Simulation summary

[r²SCAN] amorphous In-Ga-Zn oxide (In:Ga:Zn = 2:1:3), Ga atom (neighbours O at 1.86, 1.89, 1.89 and 1.93 Å; H at 1.82 Å; nearest metal Zn at 2.87 Å; 1.82 Å from the defect) at an O vacancy holding two H (charge +2; as one H on metal and a hydroxyl; the missing O was bonded to 1 In and 3 Zn; nearest metals Zn at 1.7 Å, Zn at 2.2 Å, Zn at 2.2 Å, In at 2.5 Å and Zn at 3.0 Å) (remark: such values missed their lab check; a learned potential made the glass): ⁷¹Ga QCC (C_Q) = -9.5 MHz, asymmetry η_Q of the quadrupole coupling tensor = 0.44
[LAK on r2SCAN geometries] InGaZnO4 with an amorphous structure, Ga atom (bonded to 4 O; 3.16 Å from the defect) at an O vacancy (charge +2; the missing O was bonded to 2 In and 2 Zn; nearest metals Zn at 2.1 Å, In at 2.3 Å, In at 2.4 Å, Zn at 2.6 Å and Ga at 3.2 Å) (remark: such values missed their lab check; a learned potential made the glass): ⁷¹Ga QCC (C_Q) = 26.7 MHz
[LAK on r2SCAN geometries] amorphous In-Ga-Zn oxide (In:Ga:Zn = 5:1:6), Ga atom (bonded to 4 O; 3.94 Å from the defect) at interstitial H (charge +1; as a hydroxyl; nearest metals Zn at 2.3 Å, In at 2.4 Å, In at 2.5 Å, Zn at 2.6 Å and In at 3.0 Å) (remark: such values missed their lab check; a learned potential made the glass): ⁷¹Ga QCC (C_Q) = 18.9 MHz
[r²SCAN] non-crystalline In–Ga–Zn oxide with [In]:[Ga]:[Zn] = 3:1:2, Ga atom (bonded to 4 O; 3.65 Å from the defect) at an O vacancy (charge +2; the missing O was bonded to 1 In, 1 Ga and 2 Zn; nearest metals Ga at 1.9 Å, In at 2.4 Å, Zn at 2.4 Å, Zn at 2.9 Å and Zn at 3.0 Å) (remark: such values missed their lab check; a learned potential made the glass; includes a lasting rearrangement of the glass; the sign means little, as η is near 1): ⁷¹Ga QCC (C_Q) = 29.2 MHz, asymmetry η_Q of the quadrupole coupling tensor = 0.92
[HSE06 on r2SCAN geometries] amorphous In-Ga-Zn oxide (In:Ga:Zn = 1:3:6), Ga atom (bonded to 4 O at 1.81 to 1.91 Å), defect-free, quenched sample 1 (remark: such values missed their lab check; a learned potential made the glass): ⁷¹Ga QCC (C_Q) = -16.7 MHz
[LAK on r2SCAN geometries] non-crystalline In-Ga oxide of metal composition In:Ga = 1:2, Ga atom (bonded to 4 O at 1.80 to 1.86 Å), quenched sample no. 1, free of defects (remark: such values missed their lab check; a learned potential made the glass): ⁷¹Ga QCC (C_Q) = 19.6 MHz
[HSE06 on r2SCAN geometries] non-crystalline In–Ga–Zn oxide with [In]:[Ga]:[Zn] = 10:1:1, Ga atom (bonded to 4 O; 3.60 Å from the defect) at an O vacancy holding two H (charge 0; as two H on metals; the missing O was bonded to 2 In, 1 Ga and 1 Zn; nearest metals Ga at 2.2 Å, Zn at 2.2 Å, In at 2.2 Å, In at 2.3 Å and In at 3.6 Å) (remark: such values missed their lab check; a learned potential made the glass): ⁷¹Ga QCC (C_Q) = -15.7 MHz
[HSE06 on r2SCAN geometries] amorphous In-Ga-Zn oxide (In:Ga:Zn = 1:3:2), Ga atom (neighbours O at 1.81, 1.82 and 1.87 Å; H at 1.65 Å; nearest metal Ga at 2.81 Å; 1.65 Å from the defect) at an O vacancy holding one H (charge +1; as H on metal; the missing O was bonded to 3 Ga; nearest metals Ga at 1.7 Å, Ga at 2.0 Å, Ga at 2.2 Å, Ga at 3.5 Å and Ga at 3.5 Å) (remark: such values missed their lab check; a learned potential made the glass): ⁷¹Ga QCC (C_Q) = 21.1 MHz, asymmetry η_Q of the quadrupole coupling tensor = 0.43
[HSE06 on r2SCAN geometries] non-crystalline In–Ga–Zn oxide with [In]:[Ga]:[Zn] = 3:2:1, Ga atom (bonded to 5 O; 3.26 Å from the defect) at interstitial H (charge +1; as a hydroxyl; nearest metals Zn at 2.4 Å, Ga at 2.5 Å, In at 2.6 Å, In at 2.9 Å and Ga at 3.0 Å) (remark: such values missed their lab check; a learned potential made the glass): ⁷¹Ga QCC (C_Q) = -8.8 MHz
[r²SCAN] non-crystalline Ga-Zn oxide of metal composition Ga:Zn = 2:1, Ga atom (with a share of the trapped electrons; neighbours O at 1.84, 1.93 and 1.99 Å; nearest metal Ga at 2.61 Å; 1.45 Å from the defect) at an O vacancy (charge 0; the missing O was bonded to 3 Ga; nearest metals Ga at 1.4 Å, Ga at 1.6 Å, Ga at 2.3 Å, Ga at 3.4 Å and Zn at 3.4 Å) (remark: such values missed their lab check; a learned potential made the glass): ⁷¹Ga QCC (C_Q) = -25.7 MHz, asymmetry η_Q of the quadrupole coupling tensor = 0.74
[r²SCAN] Ga2O3 with an amorphous structure, Ga atom (bonded to 4 O; 3.98 Å from the defect) at an O vacancy (charge 0; the missing O was bonded to 3 Ga; nearest metals Ga at 1.5 Å, Ga at 1.7 Å, Ga at 2.2 Å, Ga at 3.3 Å and Ga at 3.5 Å) (remark: such values missed their lab check; a learned potential made the glass): ⁷¹Ga QCC (C_Q) = 23.1 MHz, asymmetry η_Q of the quadrupole coupling tensor = 0.55
[r²SCAN] non-crystalline In-Ga oxide of metal composition In:Ga = 1:1, Ga atom (bonded to 4 O; 2.85 Å from the defect) at an O vacancy (charge +2; the missing O was bonded to 1 In and 2 Ga; nearest metals Ga at 1.8 Å, In at 2.3 Å, Ga at 2.7 Å, Ga at 2.8 Å and In at 3.2 Å) (remark: such values missed their lab check; a learned potential made the glass; includes a lasting rearrangement of the glass): ⁷¹Ga QCC (C_Q) = -16.0 MHz, asymmetry η_Q of the quadrupole coupling tensor = 0.65
[r²SCAN] non-crystalline In-Ga oxide of metal composition In:Ga = 2:1, Ga atom (bonded to 4 O at 1.84 to 1.91 Å), quenched sample no. 1, free of defects (remark: such values missed their lab check; a learned potential made the glass): ⁷¹Ga QCC (C_Q) = 18.3 MHz, asymmetry η_Q of the quadrupole coupling tensor = 0.43
[HSE06 on r2SCAN geometries] non-crystalline In–Ga–Zn oxide with [In]:[Ga]:[Zn] = 1:2:1, Ga atom (bonded to 4 O; 2.54 Å from the defect) at interstitial H (charge +1; as a hydroxyl; nearest metals In at 2.5 Å, Ga at 2.5 Å, In at 2.6 Å, Ga at 3.0 Å and Ga at 3.0 Å) (remark: such values missed their lab check; a learned potential made the glass; includes a lasting rearrangement of the glass): ⁷¹Ga QCC (C_Q) = -21.0 MHz
[HSE06 on r2SCAN geometries] non-crystalline Ga-Zn oxide of metal composition Ga:Zn = 1:1, Ga atom (with a share of the trapped electrons; neighbours O at 1.86, 1.87 and 1.88 Å; nearest metal Ga at 2.51 Å; 1.59 Å from the defect) at an O vacancy (charge 0; the missing O was bonded to 2 Ga and 2 Zn; nearest metals Ga at 1.4 Å, Ga at 1.6 Å, Zn at 2.3 Å, Zn at 2.8 Å and Zn at 2.9 Å) (remark: such values missed their lab check; a learned potential made the glass): ⁷¹Ga QCC (C_Q) = 16.9 MHz, asymmetry η_Q of the quadrupole coupling tensor = 0.78
[r²SCAN] amorphous In-Ga-Zn oxide (In:Ga:Zn = 2:2:1), Ga atom (bonded to 4 O at 1.82 to 2.00 Å), defect-free, quenched sample 5 (remark: such values missed their lab check; a learned potential made the glass): ⁷¹Ga QCC (C_Q) = 25.2 MHz, asymmetry η_Q of the quadrupole coupling tensor = 0.61
[LAK on r2SCAN geometries] non-crystalline In-Ga oxide of metal composition In:Ga = 1:5, Ga atom (bonded to 4 O at 1.80 to 1.89 Å), quenched sample no. 1, free of defects (remark: such values missed their lab check; a learned potential made the glass): ⁷¹Ga QCC (C_Q) = 20.4 MHz
[LAK on r2SCAN geometries] non-crystalline In–Ga–Zn oxide with [In]:[Ga]:[Zn] = 2:1:2, Ga atom (bonded to 4 O at 1.82 to 1.92 Å), quenched sample no. 1, free of defects (remark: such values missed their lab check; a learned potential made the glass): ⁷¹Ga QCC (C_Q) = 16.9 MHz
[r²SCAN] non-crystalline Ga-Zn oxide of metal composition Ga:Zn = 5:1, Ga atom (bonded to 4 O and 1 H; to 5 O without the defect; 1.94 Å from the defect) at an O vacancy holding one H (charge +1; as H on metal; the missing O was bonded to 2 Ga and 1 Zn; nearest metals Ga at 1.9 Å, Ga at 2.0 Å, Ga at 3.2 Å, Ga at 3.3 Å and Zn at 3.5 Å) (remark: such values missed their lab check; a learned potential made the glass): ⁷¹Ga QCC (C_Q) = -22.4 MHz, asymmetry η_Q of the quadrupole coupling tensor = 0.70
[r²SCAN] amorphous In-Ga-Zn oxide (In:Ga:Zn = 4:1:1), Ga atom (bonded to 4 O; 3.78 Å from the defect) at interstitial H (charge -1; as H on metal; nearest metals Zn at 1.7 Å, Ga at 1.7 Å, Zn at 2.3 Å, Zn at 2.7 Å and Ga at 3.1 Å) (remark: such values missed their lab check; a learned potential made the glass; usually not the lowest form at this charge): ⁷¹Ga QCC (C_Q) = 19.0 MHz, asymmetry η_Q of the quadrupole coupling tensor = 0.80
[r²SCAN] non-crystalline In–Ga–Zn oxide with [In]:[Ga]:[Zn] = 1:1:2, Ga atom (bonded to 4 O; 3.91 Å from the defect) at interstitial H (charge +1; as a hydroxyl; nearest metals In at 2.5 Å, Zn at 2.5 Å, In at 2.7 Å, In at 2.7 Å and Zn at 2.7 Å) (remark: such values missed their lab check; a learned potential made the glass): ⁷¹Ga QCC (C_Q) = 24.2 MHz, asymmetry η_Q of the quadrupole coupling tensor = 0.41
[r2SCAN with semicore states] non-crystalline In–Ga–Zn oxide with [In]:[Ga]:[Zn] = 4:2:3, Ga atom (bonded to 4 O at 1.79 to 1.89 Å), quenched sample no. 6, free of defects (remark: such values missed their lab check; a learned potential made the glass): ⁷¹Ga QCC (C_Q) = 17.3 MHz
[HSE06 on r2SCAN geometries] non-crystalline In–Ga–Zn oxide with [In]:[Ga]:[Zn] = 3:1:1, Ga atom (bonded to 5 O; to 4 O without the defect; 3.01 Å from the defect) at an O vacancy holding two H (charge +2; as one H on metal and a hydroxyl; the missing O was bonded to 3 In and 1 Ga; nearest metals Ga at 1.7 Å, In at 2.3 Å, In at 2.6 Å, In at 2.9 Å and In at 3.3 Å) (remark: such values missed their lab check; a learned potential made the glass; the sign means little, as η is near 1): ⁷¹Ga QCC (C_Q) = -16.5 MHz